Calculated properties

| Formula | Space group | System | Method | Remark | Result |
|---|---|---|---|---|---|
| orthorhombic Ca4ZnCu5Al2 | Amm2 | - | hybrid DFT (HSE06) | - | N(E) within ~0.4 eV of EF 0.366 states/eV per atom |
| trigonal bismuth monosulfide | P-3m1 | [1-100]–[0001] shear strain: +1.2% | DFT-LDA | doubtful | N(E) within ~0.4 eV of EF 0.154 states/eV per atom |
| triclinic Sb6SeS5 | P1 | at a pressure of 2 GPa | r2SCAN+rVV10 | - | N(E) within ~0.4 eV of EF 0.137 states/eV per atom |
| triclinic YAl5As5Se | P1 | - | DFT-LDA | - | N(E) within ~0.4 eV of EF 0.198 states/eV per atom |
| triclinic Hf4TaNbSe6Te6 | P1 | - | hybrid DFT (HSE06) | - | N(E) within ~0.4 eV of EF 0.332 states/eV per atom |
| cubic NiPt3Si8 | Pm-3m | (110) in-plane biaxial strain of +2.4% | HSE03 | - | N(E) within ~0.4 eV of EF 0.265 states/eV per atom |
| tetragonal Ca7Bi3O2 | I4/mmm | constrained to the Sr7Bi3O2 lattice | DFT (r2SCAN) | - | N(E) within ~0.4 eV of EF 0.492 states/eV per atom; Hill-averaged shear modulus GH 13.65 GPa; Young's modulus E in the Hill approximation 32.33 GPa; elastic tensor component C11 33.78 GPa; elastic tensor component C12 10.82 GPa; elastic tensor component C13 12.06 GPa |
| trigonal VMo3S7Se | P3m1 | constrained to the VSn3S7Se lattice | rVV10 | - | N(E) within ~0.4 eV of EF 1.086 states/eV per atom; spin polarization near EF 20.51 %; largest local spin magnetic moment μ_spin 1.212 Bohr magnetons |
| rhombohedral Ti7Nb6 | R-3m | - | DFT (PBEsol) | - | N(E) within ~0.4 eV of EF 1.565 states/eV per atom |
| LaCu3O4 | Pm-3n | - | DFT (PBEsol) | - | N(E) within ~0.4 eV of EF 0.401 states/eV per atom |
| orthorhombic Hf5CrMn6 | Immm | - | DFT (PBEsol) | doubtful | N(E) within ~0.4 eV of EF 0.987 states/eV per atom; spin polarization near EF -42.40 %; largest local spin magnetic moment μ_spin 1.165 Bohr magnetons |
| BaCa3Pd6Cu2 | R3m | - | DFT (PBEsol) | - | N(E) within ~0.4 eV of EF 0.409 states/eV per atom |